Simulation summary

Calculations on magnesium aluminum sulfide (MgAl$_2$S$_4$) (space group I-42m) with PBEsol yield a C33 of 56.72 GPa, a C44 of 22.71 GPa and a ν$_H$ of 0.300. With PBEsol, we obtain for intermetallic Fe$_6$Ga (space group R-3m) a DOS near E$_F$ (about ±0.2 eV) of 1.026 states/eV per atom, a spin polarization ratio near the Fermi energy of 12.13 %, a G$_{VRH}$ of 82.87 GPa, a Young's modulus (Voigt–Reuss–Hill average) of 212.6 GPa, a C11 of 311.8 GPa and a C12 of 97.95 GPa. With r2SCAN50, we obtain for indium selenide (In$_2$Se$_5$) (space group I4/m) a calculated widest band gap in the vicinity of the Fermi level of 4.138 eV and a calculated energy separation between the highest filled and lowest empty states of 4.138 eV. Calculations on intermetallic MnCoGa (space group I4mm) with PBEsol yield a C12 of 99.63 GPa, a C13 of 126.0 GPa, a C33 of 201.6 GPa, a C44 of 103.9 GPa, a largest local spin magnetic moment μ$_{spin}$ of 2.926 Bohr magnetons and a ν$_H$ of 0.330. With PBEsol, we obtain for potassium gold cobalt oxide (K$_2$AuCoO$_4$) (space group Amm2) a lowest Γ-point phonon frequency excluding acoustic modes (imaginary reported as negative) of 84.52 cm-1. Calculations on As6 Cd1 Sb2 Sn4 Zn3 (space group P1) with PET-MAD-S 1.6+D3(BJ) (machine-learned potential) yield a ΔH$_f$ of -0.18 eV atom⁻¹. Calculations on the (10-11) surface of TiCo6Sn6 (space group P6/mmm) (12.0 Å film) with r2SCAN (remark: doubtful) yield a surface energy σ of 0.98 J/m². With PET-OMAD-S (machine-learned potential), we obtain for a (001)-oriented surface of yttrium telluride (Y$_2$Te$_3$) (space group Fddd) (19.3 Å slab) a surface energy σ of 0.42 J/m².